Relaxed structures from a DFT study of Be on Ga's site at the threading edge (a-type) dislocation in GaN (P63mc)

They can include metastable forms and reference structures, such as a clean host or a free molecule. Learned potentials proposed many of the starting structures, and made any amorphous part.

The defect in the perfect supercell (BeGa335N336, charge -1), relaxed in r2SCAN:
672
Lattice="17.5099 -19.2996 0 20.6935 19.2996 0 0 0 10.3674" pbc="T T T"
N 17.509 -17.461 1.822
N 15.917 -14.707 1.939
N 19.101 -14.707 1.939
N 22.283 -14.705 1.946
N 14.329 -11.951 1.946
N 17.509 -11.95 1.945
N 20.689 -11.951 1.946
N 11.143 -11.948 1.948
N 23.875 -11.948 1.948
N 9.551 -9.19 1.949
N 12.735 -9.192 1.948
N 15.918 -9.192 1.948
N 19.1 -9.192 1.948
N 22.283 -9.192 1.949
N 25.467 -9.191 1.95
N 7.958 -6.432 1.949
N 11.142 -6.434 1.949
N 14.326 -6.434 1.949
N 17.509 -6.435 1.95
N 20.692 -6.435 1.95
N 30.244 -6.432 1.95
N 6.365 -3.674 1.948
N 9.549 -3.676 1.949
N 12.733 -3.677 1.95
N 28.653 -3.675 1.949
N 31.837 -3.674 1.948
N 1.588 -0.918 1.939
N 4.772 -0.917 1.945
N 7.956 -0.919 1.948
N 11.14 -0.919 1.95
N 27.061 -0.919 1.95
N 30.246 -0.918 1.948
N 33.43 -0.917 1.945
N 36.614 -0.917 1.939
N 3.18 1.84 1.939
N 6.362 1.837 1.946
N 9.547 1.838 1.949
N 28.655 1.838 1.949
N 31.84 1.838 1.946
N 35.021 1.84 1.939
N 7.957 4.595 1.948
N 11.141 4.595 1.95
N 27.061 4.595 1.95
N 30.245 4.595 1.948
N 33.428 4.595 1.946
N 9.549 7.352 1.95
N 25.469 7.353 1.95
N 28.653 7.353 1.949
N 17.509 10.111 1.95
N 20.693 10.111 1.95
N 23.877 10.111 1.95
N 27.06 10.111 1.949
N 15.918 12.87 1.949
N 19.101 12.869 1.948
N 22.285 12.869 1.948
N 25.468 12.869 1.948
N 17.511 15.628 1.946
N 20.693 15.626 1.946
N 23.875 15.628 1.946
N 23.875 -6.434 1.95
N 27.06 -6.433 1.95
N 15.917 -3.677 1.95
N 19.101 -3.677 1.95
N 22.284 -3.677 1.95
N 25.468 -3.677 1.95
N 14.325 -0.919 1.95
N 17.509 -0.92 1.951
N 20.693 -0.92 1.951
N 23.877 -0.919 1.951
N 12.732 1.838 1.95
N 15.916 1.838 1.951
N 19.101 1.838 1.951
N 22.285 1.838 1.951
N 25.47 1.838 1.95
N 14.325 4.595 1.951
N 17.509 4.595 1.951
N 20.693 4.595 1.951
N 23.877 4.595 1.95
N 12.733 7.353 1.95
N 15.917 7.353 1.95
N 19.101 7.353 1.95
N 22.285 7.353 1.95
N 11.142 10.11 1.95
N 14.326 10.111 1.95
Ga 17.509 -15.669 2.533
Ga 1.551 0.942 2.533
Ga 36.651 0.943 2.533
Ga 14.335 -15.629 2.579
Ga 20.682 -15.629 2.579
Ga 12.739 -12.872 2.584
Ga 15.922 -12.884 2.58
Ga 19.096 -12.884 2.58
Ga 22.278 -12.872 2.584
Ga 11.144 -10.112 2.587
Ga 14.328 -10.118 2.585
Ga 17.509 -10.12 2.585
Ga 20.689 -10.119 2.585
Ga 23.873 -10.113 2.587
Ga 27.059 -10.11 2.588
Ga 9.549 -7.352 2.587
Ga 12.734 -7.356 2.587
Ga 15.917 -7.358 2.587
Ga 19.1 -7.358 2.587
Ga 22.283 -7.357 2.588
Ga 25.468 -7.354 2.588
Ga 28.653 -7.351 2.588
Ga 4.769 -4.588 2.585
Ga 7.954 -4.592 2.587
Ga 11.139 -4.596 2.588
Ga 14.324 -4.598 2.588
Ga 17.508 -4.599 2.588
Ga 20.692 -4.598 2.588
Ga 23.877 -4.597 2.588
Ga 27.062 -4.594 2.588
Ga 30.248 -4.591 2.587
Ga 3.17 -1.825 2.58
Ga 6.357 -1.833 2.585
Ga 9.544 -1.837 2.587
Ga 12.73 -1.839 2.588
Ga 15.916 -1.84 2.589
Ga 19.101 -1.84 2.589
Ga 22.286 -1.839 2.589
Ga 25.471 -1.838 2.588
Ga 28.657 -1.836 2.587
Ga 31.845 -1.832 2.585
Ga 35.032 -1.824 2.58
Ga 4.757 0.924 2.58
Ga 7.948 0.92 2.585
Ga 11.136 0.919 2.588
Ga 14.323 0.919 2.589
Ga 17.508 0.918 2.589
Ga 20.693 0.919 2.589
Ga 23.879 0.919 2.589
Ga 27.065 0.92 2.588
Ga 30.253 0.921 2.585
Ga 33.445 0.924 2.58
Ga 6.358 3.674 2.584
Ga 9.545 3.675 2.587
Ga 12.731 3.676 2.588
Ga 15.916 3.676 2.589
Ga 19.101 3.677 2.589
Ga 22.286 3.677 2.589
Ga 25.471 3.677 2.588
Ga 28.657 3.676 2.587
Ga 31.843 3.675 2.584
Ga 7.954 6.431 2.587
Ga 11.139 6.433 2.588
Ga 14.325 6.434 2.589
Ga 17.509 6.435 2.589
Ga 20.693 6.435 2.589
Ga 23.878 6.435 2.588
Ga 27.062 6.434 2.588
Ga 30.248 6.432 2.586
Ga 12.734 9.192 2.588
Ga 15.918 9.193 2.588
Ga 19.102 9.194 2.588
Ga 22.285 9.194 2.588
Ga 25.469 9.193 2.588
Ga 28.653 9.191 2.587
Ga 14.328 11.952 2.587
Ga 17.511 11.953 2.587
Ga 20.693 11.953 2.587
Ga 23.875 11.952 2.587
Ga 27.058 11.951 2.587
Ga 15.924 14.712 2.585
Ga 19.103 14.713 2.584
Ga 22.283 14.713 2.584
Ga 20.693 17.474 2.579
N 14.328 -15.625 4.535
N 17.509 -15.63 4.506
N 20.69 -15.625 4.535
N 12.734 -12.867 4.538
N 15.918 -12.872 4.536
N 19.099 -12.872 4.536
N 22.283 -12.868 4.538
N 11.142 -10.11 4.54
N 14.326 -10.113 4.539
N 17.509 -10.112 4.539
N 20.692 -10.113 4.54
N 23.876 -10.11 4.541
N 27.06 -10.109 4.542
N 9.549 -7.352 4.541
N 12.733 -7.354 4.541
N 15.917 -7.354 4.541
N 19.101 -7.354 4.541
N 22.284 -7.354 4.542
N 25.468 -7.352 4.542
N 28.653 -7.352 4.542
N 4.772 -4.592 4.539
N 7.956 -4.594 4.541
N 11.141 -4.595 4.541
N 14.325 -4.596 4.542
N 17.509 -4.596 4.542
N 20.693 -4.596 4.542
N 23.877 -4.596 4.542
N 27.061 -4.595 4.542
N 30.245 -4.594 4.541
N 3.179 -1.834 4.536
N 6.364 -1.836 4.539
N 9.548 -1.838 4.541
N 12.732 -1.838 4.542
N 15.917 -1.839 4.543
N 19.101 -1.839 4.543
N 22.285 -1.839 4.543
N 25.469 -1.838 4.542
N 28.654 -1.837 4.541
N 31.838 -1.836 4.539
N 35.023 -1.834 4.536
N 1.585 0.923 4.506
N 4.769 0.921 4.536
N 7.955 0.92 4.54
N 11.14 0.919 4.542
N 14.324 0.919 4.543
N 17.509 0.919 4.543
N 20.693 0.919 4.543
N 23.877 0.919 4.543
N 27.062 0.92 4.542
N 30.247 0.92 4.54
N 33.433 0.921 4.536
N 36.617 0.923 4.506
N 6.365 3.676 4.538
N 9.549 3.676 4.541
N 12.733 3.676 4.542
N 15.917 3.676 4.543
N 19.101 3.676 4.543
N 22.285 3.676 4.543
N 25.469 3.676 4.542
N 28.653 3.676 4.541
N 31.837 3.676 4.538
N 7.958 6.433 4.54
N 11.142 6.434 4.542
N 14.325 6.434 4.542
N 17.509 6.434 4.543
N 20.693 6.434 4.542
N 23.877 6.434 4.542
N 27.06 6.434 4.541
N 30.244 6.433 4.54
N 12.734 9.191 4.542
N 15.918 9.191 4.542
N 19.101 9.191 4.542
N 22.285 9.191 4.542
N 25.468 9.191 4.542
N 28.651 9.191 4.541
N 14.327 11.949 4.541
N 17.51 11.949 4.541
N 20.693 11.949 4.54
N 23.876 11.949 4.54
N 27.058 11.949 4.541
N 15.92 14.708 4.54
N 19.102 14.707 4.538
N 22.284 14.707 4.538
N 20.693 17.465 4.535
Ga 17.509 -17.461 5.162
Ga 15.932 -14.719 5.172
Ga 19.086 -14.719 5.172
Ga 22.275 -14.71 5.175
Ga 11.147 -11.951 5.178
Ga 14.332 -11.957 5.177
Ga 17.509 -11.957 5.176
Ga 20.686 -11.957 5.177
Ga 23.871 -11.952 5.178
Ga 9.552 -9.191 5.179
Ga 12.736 -9.195 5.179
Ga 15.918 -9.197 5.178
Ga 19.099 -9.197 5.178
Ga 22.281 -9.196 5.179
Ga 25.466 -9.192 5.18
Ga 7.957 -6.431 5.179
Ga 11.142 -6.435 5.179
Ga 14.325 -6.437 5.18
Ga 17.509 -6.438 5.18
Ga 20.691 -6.437 5.18
Ga 23.875 -6.436 5.18
Ga 27.06 -6.433 5.18
Ga 30.245 -6.43 5.18
Ga 6.362 -3.672 5.178
Ga 9.547 -3.675 5.179
Ga 12.732 -3.677 5.18
Ga 15.916 -3.678 5.18
Ga 19.1 -3.679 5.181
Ga 22.285 -3.678 5.181
Ga 25.469 -3.677 5.18
Ga 28.655 -3.674 5.18
Ga 31.84 -3.671 5.178
Ga 1.586 -0.899 5.172
Ga 4.766 -0.914 5.176
Ga 7.952 -0.917 5.178
Ga 11.138 -0.919 5.18
Ga 14.323 -0.92 5.181
Ga 17.508 -0.92 5.181
Ga 20.693 -0.92 5.181
Ga 23.878 -0.92 5.181
Ga 27.064 -0.919 5.18
Ga 30.25 -0.917 5.178
Ga 33.436 -0.914 5.176
Ga 36.616 -0.899 5.172
Ga 3.163 1.833 5.172
Ga 6.355 1.837 5.177
Ga 9.543 1.837 5.179
Ga 12.73 1.838 5.18
Ga 15.916 1.838 5.181
Ga 19.101 1.838 5.181
Ga 22.286 1.838 5.181
Ga 25.472 1.838 5.18
Ga 28.659 1.838 5.179
Ga 31.847 1.838 5.177
Ga 35.039 1.833 5.172
Ga 7.952 4.593 5.178
Ga 11.138 4.595 5.18
Ga 14.323 4.596 5.181
Ga 17.509 4.596 5.181
Ga 20.693 4.596 5.181
Ga 23.878 4.596 5.181
Ga 27.064 4.595 5.18
Ga 30.25 4.594 5.178
Ga 33.437 4.59 5.175
Ga 9.547 7.351 5.18
Ga 12.732 7.353 5.18
Ga 15.917 7.354 5.181
Ga 19.101 7.355 5.181
Ga 22.285 7.355 5.18
Ga 25.47 7.354 5.18
Ga 28.655 7.352 5.179
Ga 11.141 10.11 5.18
Ga 14.326 10.113 5.18
Ga 17.51 10.114 5.18
Ga 20.693 10.114 5.18
Ga 23.877 10.113 5.18
Ga 27.06 10.112 5.179
Ga 15.92 12.873 5.179
Ga 19.102 12.874 5.178
Ga 22.284 12.874 5.178
Ga 25.466 12.872 5.179
Ga 17.514 15.635 5.177
Ga 20.693 15.635 5.175
Ga 23.872 15.634 5.177
N 17.509 -17.461 7.1
N 15.928 -14.715 7.128
N 19.09 -14.715 7.128
N 22.282 -14.706 7.128
N 14.329 -11.953 7.131
N 17.509 -11.951 7.128
N 20.689 -11.953 7.131
N 11.144 -11.948 7.132
N 23.874 -11.949 7.132
N 9.551 -9.19 7.133
N 12.736 -9.193 7.133
N 15.918 -9.193 7.132
N 19.1 -9.193 7.132
N 22.282 -9.193 7.133
N 25.467 -9.191 7.133
N 7.958 -6.432 7.133
N 11.142 -6.434 7.133
N 14.326 -6.435 7.133
N 17.509 -6.435 7.133
N 20.692 -6.435 7.133
N 23.875 -6.435 7.134
N 27.06 -6.433 7.134
N 30.244 -6.432 7.133
N 6.365 -3.674 7.132
N 9.549 -3.676 7.133
N 12.733 -3.677 7.134
N 15.917 -3.677 7.134
N 19.101 -3.677 7.134
N 22.284 -3.677 7.134
N 25.468 -3.677 7.134
N 28.653 -3.675 7.133
N 31.837 -3.674 7.132
N 1.588 -0.904 7.128
N 4.771 -0.917 7.128
N 7.956 -0.919 7.132
N 11.14 -0.919 7.133
N 14.325 -0.919 7.134
N 17.509 -0.92 7.135
N 20.693 -0.92 7.135
N 23.877 -0.919 7.134
N 27.061 -0.919 7.133
N 30.246 -0.918 7.132
N 33.431 -0.917 7.129
N 36.614 -0.904 7.128
N 3.168 1.834 7.128
N 6.36 1.837 7.131
N 9.546 1.837 7.133
N 12.732 1.838 7.134
N 15.916 1.838 7.135
N 19.101 1.838 7.135
N 22.285 1.838 7.135
N 25.47 1.838 7.134
N 28.655 1.838 7.133
N 31.842 1.838 7.131
N 35.033 1.834 7.128
N 7.956 4.594 7.132
N 11.14 4.595 7.133
N 14.325 4.595 7.134
N 17.509 4.595 7.135
N 20.693 4.595 7.135
N 23.877 4.595 7.134
N 27.061 4.595 7.133
N 30.246 4.595 7.132
N 33.43 4.594 7.128
N 9.549 7.352 7.133
N 12.733 7.353 7.134
N 15.917 7.353 7.134
N 19.101 7.353 7.134
N 22.285 7.353 7.134
N 25.469 7.353 7.134
N 28.653 7.353 7.133
N 11.142 10.11 7.134
N 14.326 10.111 7.134
N 17.509 10.111 7.133
N 20.693 10.111 7.133
N 23.877 10.111 7.133
N 27.06 10.111 7.133
N 15.918 12.87 7.133
N 19.101 12.869 7.132
N 22.284 12.869 7.132
N 25.467 12.87 7.133
N 17.512 15.63 7.131
N 20.693 15.627 7.128
N 23.874 15.63 7.131
Ga 17.509 -15.659 7.816
Ga 14.336 -15.629 7.766
Ga 20.682 -15.63 7.766
Ga 12.739 -12.873 7.769
Ga 15.923 -12.885 7.77
Ga 19.095 -12.886 7.77
Ga 22.278 -12.873 7.769
Ga 11.144 -10.113 7.771
Ga 14.329 -10.119 7.771
Ga 17.509 -10.121 7.77
Ga 20.689 -10.12 7.771
Ga 23.873 -10.113 7.771
Ga 27.058 -10.11 7.772
Ga 9.549 -7.352 7.771
Ga 12.734 -7.357 7.771
Ga 15.917 -7.359 7.771
Ga 19.1 -7.359 7.771
Ga 22.283 -7.357 7.772
Ga 25.468 -7.354 7.772
Ga 28.653 -7.351 7.772
Ga 4.768 -4.587 7.771
Ga 7.954 -4.592 7.771
Ga 11.139 -4.596 7.772
Ga 14.324 -4.598 7.772
Ga 17.508 -4.599 7.772
Ga 20.692 -4.598 7.772
Ga 23.877 -4.597 7.772
Ga 27.062 -4.594 7.772
Ga 30.248 -4.591 7.771
Ga 3.169 -1.823 7.77
Ga 6.357 -1.833 7.77
Ga 9.544 -1.837 7.771
Ga 12.73 -1.839 7.772
Ga 15.916 -1.84 7.772
Ga 19.101 -1.84 7.773
Ga 22.286 -1.839 7.773
Ga 25.471 -1.838 7.772
Ga 28.658 -1.836 7.771
Ga 31.845 -1.832 7.77
Ga 35.033 -1.823 7.77
Ga 1.56 0.937 7.816
Ga 4.755 0.924 7.77
Ga 7.947 0.92 7.771
Ga 11.136 0.919 7.772
Ga 14.322 0.919 7.772
Ga 17.508 0.918 7.773
Ga 20.694 0.919 7.773
Ga 23.879 0.919 7.773
Ga 27.066 0.92 7.772
Ga 30.255 0.921 7.771
Ga 33.447 0.924 7.77
Ga 36.642 0.938 7.816
Ga 6.357 3.674 7.769
Ga 9.544 3.676 7.771
Ga 12.731 3.676 7.772
Ga 15.916 3.676 7.773
Ga 19.101 3.677 7.773
Ga 22.286 3.677 7.773
Ga 25.471 3.677 7.772
Ga 28.657 3.676 7.771
Ga 31.844 3.675 7.769
Ga 7.954 6.431 7.771
Ga 11.139 6.433 7.772
Ga 14.324 6.434 7.772
Ga 17.509 6.435 7.773
Ga 20.693 6.435 7.772
Ga 23.878 6.435 7.772
Ga 27.063 6.434 7.772
Ga 30.248 6.432 7.771
Ga 12.734 9.192 7.772
Ga 15.918 9.193 7.772
Ga 19.101 9.194 7.772
Ga 22.285 9.194 7.772
Ga 25.468 9.193 7.772
Ga 28.653 9.191 7.771
Ga 14.329 11.952 7.772
Ga 17.511 11.953 7.771
Ga 20.693 11.953 7.771
Ga 23.875 11.953 7.771
Ga 27.058 11.951 7.771
Ga 15.924 14.713 7.771
Ga 19.104 14.714 7.769
Ga 22.282 14.714 7.769
Ga 20.693 17.474 7.766
N 14.326 -15.624 9.714
N 20.692 -15.624 9.714
N 12.735 -12.869 9.722
N 15.923 -12.89 9.722
N 19.095 -12.89 9.722
N 22.283 -12.869 9.722
N 11.142 -10.11 9.724
N 14.328 -10.119 9.724
N 17.509 -10.118 9.723
N 20.69 -10.119 9.724
N 23.876 -10.111 9.724
N 27.06 -10.109 9.725
N 9.549 -7.352 9.725
N 12.734 -7.356 9.725
N 15.917 -7.356 9.725
N 19.1 -7.357 9.725
N 22.283 -7.356 9.725
N 25.469 -7.353 9.726
N 28.653 -7.351 9.726
N 4.768 -4.588 9.724
N 7.955 -4.593 9.725
N 11.14 -4.596 9.725
N 14.325 -4.597 9.726
N 17.509 -4.597 9.726
N 20.693 -4.597 9.726
N 23.877 -4.596 9.726
N 27.062 -4.594 9.726
N 30.247 -4.592 9.725
N 3.165 -1.82 9.722
N 6.359 -1.834 9.723
N 9.546 -1.837 9.725
N 12.732 -1.838 9.726
N 15.916 -1.839 9.726
N 19.101 -1.839 9.726
N 22.285 -1.839 9.726
N 25.47 -1.838 9.726
N 28.656 -1.836 9.725
N 31.843 -1.833 9.723
N 35.037 -1.82 9.722
N 4.751 0.926 9.722
N 7.948 0.921 9.724
N 11.138 0.919 9.725
N 14.324 0.919 9.726
N 17.509 0.919 9.727
N 20.693 0.919 9.727
N 23.878 0.919 9.726
N 27.064 0.92 9.726
N 30.253 0.922 9.724
N 33.451 0.926 9.722
N 6.363 3.676 9.722
N 9.548 3.676 9.725
N 12.732 3.676 9.726
N 15.917 3.676 9.726
N 19.101 3.676 9.726
N 22.285 3.676 9.726
N 25.469 3.676 9.726
N 28.654 3.677 9.724
N 31.838 3.677 9.722
N 7.957 6.433 9.724
N 11.141 6.434 9.726
N 14.325 6.434 9.726
N 17.509 6.434 9.726
N 20.693 6.434 9.726
N 23.877 6.434 9.726
N 27.06 6.434 9.725
N 30.244 6.433 9.724
N 12.735 9.192 9.726
N 15.918 9.192 9.726
N 19.101 9.191 9.726
N 22.285 9.191 9.725
N 25.468 9.191 9.725
N 28.651 9.191 9.725
N 17.51 11.95 9.725
N 20.693 11.949 9.724
N 23.875 11.95 9.724
N 14.328 11.951 9.725
N 27.057 11.951 9.725
N 15.924 14.712 9.724
N 19.103 14.708 9.722
N 22.283 14.708 9.722
N 20.693 17.463 9.714
N 17.509 -15.738 9.754
N 1.492 0.977 9.754
N 36.71 0.977 9.754
Ga 15.955 -14.761 10.35
Ga 19.063 -14.761 10.35
Ga 1.561 -0.858 10.35
Ga 36.641 -0.858 10.35
Ga 3.115 1.834 10.35
Ga 35.087 1.834 10.35
Be 17.509 -17.461 10.359
Ga 22.269 -14.713 10.359
Ga 11.148 -11.952 10.362
Ga 14.338 -11.967 10.359
Ga 17.509 -11.968 10.358
Ga 20.68 -11.968 10.359
Ga 23.869 -11.953 10.362
Ga 9.552 -9.191 10.363
Ga 12.738 -9.198 10.362
Ga 15.919 -9.2 10.362
Ga 19.098 -9.201 10.362
Ga 22.279 -9.199 10.362
Ga 25.465 -9.193 10.363
Ga 7.956 -6.431 10.363
Ga 11.142 -6.435 10.363
Ga 14.326 -6.438 10.363
Ga 17.508 -6.439 10.363
Ga 20.691 -6.438 10.363
Ga 23.875 -6.437 10.364
Ga 27.061 -6.433 10.364
Ga 30.246 -6.429 10.363
Ga 6.359 -3.67 10.361
Ga 9.546 -3.675 10.363
Ga 12.732 -3.678 10.364
Ga 15.916 -3.679 10.364
Ga 19.1 -3.679 10.364
Ga 22.285 -3.678 10.364
Ga 25.47 -3.677 10.364
Ga 28.656 -3.674 10.363
Ga 31.843 -3.669 10.362
Ga 4.757 -0.909 10.358
Ga 7.948 -0.916 10.362
Ga 11.137 -0.919 10.363
Ga 14.323 -0.92 10.364
Ga 17.508 -0.92 10.365
Ga 20.693 -0.92 10.365
Ga 23.878 -0.92 10.364
Ga 27.065 -0.918 10.363
Ga 30.253 -0.916 10.362
Ga 33.445 -0.908 10.358
Ga 6.342 1.837 10.359
Ga 9.539 1.837 10.362
Ga 12.729 1.838 10.364
Ga 15.915 1.838 10.365
Ga 19.101 1.838 10.365
Ga 22.286 1.838 10.365
Ga 25.473 1.838 10.364
Ga 28.662 1.838 10.362
Ga 31.86 1.838 10.359
Ga 7.95 4.592 10.362
Ga 11.137 4.594 10.363
Ga 14.323 4.595 10.364
Ga 17.508 4.596 10.365
Ga 20.694 4.596 10.365
Ga 23.879 4.596 10.364
Ga 27.064 4.595 10.363
Ga 30.252 4.593 10.362
Ga 33.442 4.587 10.359
Ga 9.546 7.351 10.363
Ga 12.732 7.353 10.364
Ga 15.917 7.354 10.364
Ga 19.101 7.355 10.364
Ga 22.286 7.355 10.364
Ga 25.47 7.354 10.364
Ga 28.655 7.352 10.363
Ga 11.141 10.11 10.364
Ga 14.327 10.114 10.364
Ga 17.51 10.114 10.363
Ga 20.693 10.114 10.363
Ga 23.877 10.114 10.363
Ga 27.06 10.113 10.363
Ga 15.922 12.876 10.362
Ga 19.102 12.876 10.362
Ga 22.284 12.876 10.362
Ga 25.464 12.876 10.362
Ga 17.52 15.646 10.359
Ga 20.693 15.641 10.359
Ga 23.865 15.645 10.359
